rev-vdW-DF2 run on Ga2AgLu3 [P4/mmm] finished: mean density of states in a window of roughly ±0.2 eV centred on E_F = 0.688 states/eV per atom
WC run on CdAuAgMgCa [C222_1], at the lattice parameters of CaMgAgAuZn finished: mean density of states in a window of roughly ±0.2 eV centred on E_F = 0.485 states/eV per atom
rVV10 run on BaPdZn2Si [I4mm] finished: mean density of states in a window of roughly ±0.2 eV centred on E_F = 0.469 states/eV per atom
rSCAN run on Cu3Al5 [P-6m2], on the lattice of Ag3Al5 finished: mean density of states in a window of roughly ±0.2 eV centred on E_F = 0.325 states/eV per atom
WC run on PtSe2 (platinum diselenide) [Pnnm] finished: mean density of states in a window of roughly ±0.2 eV centred on E_F = 0.523 states/eV per atom
WC run on Sc2C (discandium carbide) [P-3m1], (0001) in-plane biaxial strain of -1% finished: mean density of states in a window of roughly ±0.2 eV centred on E_F = 0.876 states/eV per atom, mean magnitude of the group velocity on the Fermi surface = 2.156 10⁵ m/s, energy relative to the unstrained structure = 2.771 meV/atom, mean in-plane normal stress in the tension-positive convention = -2.657 GPa
r2SCAN run on Pd (palladium), under uniaxial strain of +3.6% in the [110] direction, other dimensions fixed finished: mean density of states in a window of roughly ±0.2 eV centred on E_F = 2.177 states/eV per atom, mean magnitude of the group velocity on the Fermi surface = 2.879 10⁵ m/s, isotropically averaged Drude plasma energy = 7.136 eV, (ρλ)_avg over directions = 4.536 10⁻¹⁶ Ω m², energy relative to the unstrained structure = 13.47 meV/atom, uniaxial stress (tension positive) = 7.479 GPa [lab value: unstrained Pd (Fm-3m): plasma energy 6.5 eV (crystalline, Drude fit)]
HSE06 run on L12 tantalum trialuminide finished: mean density of states in a window of roughly ±0.2 eV centred on E_F = 0.452 states/eV per atom, mean magnitude of the group velocity on the Fermi surface = 6.615 10⁵ m/s